Calculations on Ta3TiRu2Rh2Co4Al4 (Fmm2) with PET-OMat-S (machine-learned potential) yield a shear modulus (VRH average) of 74.15 GPa, an E_Hill of 198.1 GPa, a Γ-point frequency of the computational cell's topmost phonon branch of 332.2 1/cm, a formation energy referenced to the P4̄m2 phases of Ti₂RuRhCo₂Al₂ and Ta₂RuRhCo₂Al₂ of 0.880 meV per atom, a Poisson's ratio (Hill) of 0.336 and an aggregate compressional wave velocity VP of 5.494 km/s.

Calculations on PdY₂Ca (P4/mmm, #123) with MACE-MPA-0 (machine-learned potential) yield a shear modulus (VRH average) of 17.95 GPa, an E_Hill of 46.43 GPa, a C11 of 80.56 GPa, a C12 of 22.14 GPa, a C13 of 26.33 GPa and a C33 of 41.58 GPa.